Calculated properties

Calculations on In_Al substitutional defect at a 30° Shockley partial with Al core in Al1 As1 (F-43m, #216) (Burgers vector 1/6⟨112⟩, line along ⟨110⟩, glide plane (111), core structure: glide set, with its core atoms paired along the line, one defect per 16.1 Å of line) with HSE06 on r2SCAN geometries (remark: the same calculation in r2SCAN missed its lab check in Si) yield a binding energy to the dislocation (positive = attractive) at a Fermi level 0.86 eV above the VBM of 0.23 eV and a binding energy to the dislocation (positive = attractive) at a Fermi level 1.83 eV above the VBM of 0.18 eV.

Calculations on an In atom (bonded to 6 O; 2.88 Å from the defect) at interstitial H (charge +1; as a hydroxyl; nearest metals Zn at 2.4 Å, Zn at 2.4 Å, Zn at 2.5 Å, Zn at 2.8 Å and Zn at 2.8 Å) in In-Zn-O in the amorphous phase (In:Zn at. ratio 1:5) with HSE06 on r2SCAN geometries (remark: such values missed their lab check, which had only other elements; a learned potential made the glass) yield a ¹¹⁵In NQCC (C_Q) of -156 MHz.

Calculations on a surface Ir atom (bonded to 9 Ir, and to O of the adsorbate; level with the adsorbate-free surface's top heavy atom) beside intact adsorbed WOCl4 on pristine Ir(111) (0.98 nm⁻² coverage) with PBEsol ΔSCF on r2SCAN+rVV10 geometries (remark: its lab check passed, but had no case like this; partly dissociated, with a bond stretched by over 18%; at best metastable, as a reacted form is lower) yield an E_B(Ir 4f7/2) (E_F = 0, calibrated to one experimental line) of 60.73 eV and an Ir 4f7/2 BE shift from the substrate signal of -0.07 eV.

With transition-state theory with Eckart tunneling on ωB97M-V//ωB97X-D3(BJ), we obtain for the gas-phase protolysis NiCp2 + CH3SH → Ni(CH3S)Cp + CpH (remark: this method missed its lab check on rates) a log10(k_∞/cm³ molecule⁻¹ s⁻¹) at 100 °C of -24.5, a log10(k_∞/cm³ molecule⁻¹ s⁻¹) at 200 °C of -22.2, a log10(k_∞/cm³ molecule⁻¹ s⁻¹) at 300 °C of -20.7 and a log10(k_∞/cm³ molecule⁻¹ s⁻¹) at 400 °C of -19.6.

Calculations on the Mn_i-Au_Si complex in Si (charge 0, spin 2, about Cs symmetry, nucleus: Mn with 9 Si at 2.50 to 2.77 Å and 1 Au at 2.54 Å, part of the defect and with the most spin) with PBEsol on HSE06 geometries (remark: sensitive to the k-mesh) yield a net unpaired spin inside the atomic Voronoi polyhedron of 3.093 electrons.

With r²SCAN, we obtain for the 48 In atoms in amorphous In-Ga oxide (In:Ga = 2:1) (defect-free, quenched sample 5) (remark: not checked against measurements; a learned potential made the glass) a mean initial-state ΔE_B(In 1s) for the 15 sites with In–O coordination number 5 (zero at the mean of all In sites) of 0.16 eV, a mean initial-state ΔE_B(In 1s) for the 29 sites with In–O coordination number 6 (zero at the mean of all In sites) of -0.07 eV and a mean initial-state ΔE_B(In 1s) for the 3 sites with In–O coordination number 7 (zero at the mean of all In sites) of -0.14 eV.

Calculations on a surface O atom (bonded to Si, and to Al of the adsorbate; 0.4 Å below the adsorbate-free surface's top heavy atom) beside the adsorbed product of the step O-AlEt2* → O-AlHEt* + CH2=CH2 (earlier: AlEt3 monomer binds at O-H and loses Et as C2H6) on α-cristobalite SiO2(101) with 4.9 Q³ silanols/nm² (0.61 nm⁻² coverage) with r2SCAN ΔSCF on r2SCAN+rVV10 geometries (remark: its lab check passed, but had no case like this; the product may have lower forms) yield an E_B(O 1s) (adsorbate-free surface E_vac = 0, calibrated to one experimental line) of 536.65 eV, an O 1s BE shift from the substrate signal of -1.32 eV, a ΔBE_initial(O 1s) vs. substrate peak of -1.19 eV and a relaxation contribution to the O 1s chemical shift with respect to the substrate peak of -0.13 eV.

With r²SCAN, we obtain for Ge-doped tetragonal Hf0.75Zr0.25O2 (P42/nmc) with 6.25% of the cation sites substituted (fully relaxed Hf23Zr7Ge2O64 supercell, one special quasi-random structure) (remark: not checked against measurements; the tetragonal cell is distorted, and is tetragonal only on average; the cell is held, and may deform if free) a one third of the trace of the optical dielectric tensor of 4.75.

With binary-encounter-Bethe (BEB) theory on G0W0 levels//ωB97X-D3(BJ), we obtain for gaseous Co(OAc)2 (name: bis(acetato)cobalt) (remark: not checked against measurements) a rate coefficient for ionization by electron impact (Maxwell–Boltzmann distribution, k_BT_e = 2 eV) of 2.2e-16 m³/s, a rate coefficient for ionization by electron impact (Maxwell–Boltzmann distribution, k_BT_e = 3 eV) of 2.2e-15 m³/s, a rate coefficient for ionization by electron impact (Maxwell–Boltzmann distribution, k_BT_e = 5 eV) of 1.7e-14 m³/s and a rate coefficient for ionization by electron impact (Maxwell–Boltzmann distribution, k_BT_e = 10 eV) of 1e-13 m³/s.

Calculations on orthorhombic Pmc2₁ MgZnO2 with F at 1.3×10²¹ cm⁻³ on 3.12% of O sites (ordered alloy, periodic array of neutral dopants, site beside 2 Mg and 2 Zn, at the undoped r2SCAN lattice, site symmetry m, no spin-orbit coupling) with TASK on r2SCAN geometries (remark: the same calculation in HSE06 missed its lab check; another form is close in energy, and other methods may prefer it) yield a calculated band gap change of the undoped host at the same electron concentration in a jellium background of -0.095 eV, an increase in the optical gap ΔE_g,opt (undoped host, equal electron density in jellium) of 0.948 eV, an optical effective mass of the undoped host with the same number of electrons added in a jellium background of 0.512 m_0 and a bare plasma energy of the jellium-doped host at the same electron density of 1.89 eV.

Calculations on polar Pca2₁ HfO2 containing Al on 12.5% of cation sites together with compensating O-site vacancies on 3.12% of O sites (biaxially strained (-2%) (001) film, single Hf28Al4O62 SQS, coherent polarization reversal, O-crossing path through Pbcm (cation planes traversed)) with GGA-PBEsol (remark: the same calculation in r2SCAN+rVV10 missed its lab check; a more distorted form of the stress-free polar phase is lower; real films switch at far lower fields) yield an intrinsic E_c from the steepest slope of the path (forward) of 17.1 MV/cm and an E_c (intrinsic, max. path slope, backward) of 17.6 MV/cm.

With LC-ωPBE-D3(BJ)/SMD//B3LYP-D4 with no outer waters, we obtain for the aqueous conversion of [WO2(C2HO4)(C2O4)(OH)]²⁻ (distorted octahedral, singlet, ligand bound by 3 carboxyl O, protonated at carboxyl O) to [WO2(C2O4)2]²⁻ (octahedral, singlet, ligand bound by 4 carboxyl O) (balanced by liquid water; ligand, in any protonation state: oxalate) (remark: not checked against measurements) a standard ΔG at 25 °C of -22.9 kJ mol⁻¹.